In3Al2P3Sb2 (space group Imm2) by HSE -> V/N 26.8 Å³/atom
Ni2P2O7 (space group C2/m) by vdW-DF-cx (remark: not the ground state) -> highest spin moment of any atom 1.627 Bohr magnetons
tantalum tungsten nitride TaWN (space group P4/nmm, No. 129), Zr incorporated on the Ta sublattice, 1 in 8 by DFT-LDA -> DOS within ~0.4 eV of E<sub>F</sub> 0.272 states/eV per atom
Ga3P2As (space group P3m1), Cd substituting for Ga (site 4 of 6), 1 in 18 by r²SCAN -> computed widest band gap in the vicinity of the Fermi level 1.095 eV, computed gap between the highest occupied and lowest unoccupied levels 0.000 eV
Sb2SeTe2 (space group P21/m), neutral Se vacancy, 40-atom cell, from the pure elements by r2SCAN+D4+SOC (remark: doubtful: it includes the strain energy of another functional's geometry) -> E<sub>f</sub> 1.46 eV
Sc-Zr-Bi compound ScZrBi, (001) slab, about 8 Å thick (on the ordered crystal's own axes), with Li for the outermost Sc by r²SCAN -> DOS within ~0.2 eV of E<sub>F</sub> 1.074 states/eV per atom
Ti4InSnC2 (space group P-6m2) by PBEsol+DMFT -> largest screened d-shell local moment in the paramagnetic phase 0.087 Bohr magnetons, largest equal-time local magnetic moment of any d shell 1.580 Bohr magnetons
Cu-In compound CuIn<sub>4</sub> (space group C2/m, No. 12), neutral Cu monovacancy, 30-atom cell, In-rich by PET-OMAD-S (machine-learned potential) -> E<sub>f</sub> 0.38 eV
LaNb2Ni9 (space group C2/m), neutral Nb vacancy, 36-atom cell, from the pure elements by vdW-DF (remark: doubtful: it includes the strain energy of another functional's geometry) -> E<sub>f</sub> 1.52 eV
Pt-Zn-Sn compound Pt<sub>2</sub>Zn<sub>3</sub>Sn<sub>2</sub> (space group P6<sub>3</sub>/mmc, No. 194) by r²SCAN -> unit cell dimension a 4.333 angstrom, unit cell dimension c 15.62 angstrom
Pt-Au-Zn compound PtAu<sub>2</sub>Zn (space group P4mm, No. 99) by GGA-PBEsol -> DOS within ~0.4 eV of E<sub>F</sub> 0.300 states/eV per atom, Voigt–Reuss–Hill shear modulus 40.45 GPa, modulus of elasticity (Hill average) 113.0 GPa, single-crystal elastic constant C11 261.1 GPa, single-crystal elastic constant C12 130.2 GPa, single-crystal elastic constant C13 165.8 GPa
cesium actinium sulfide CsAcS<sub>2</sub> (space group R-3m, No. 166), (11-20) facet, 6.6 Å film by r2SCAN+rVV10 -> surface energy per unit area 0.78 J/m2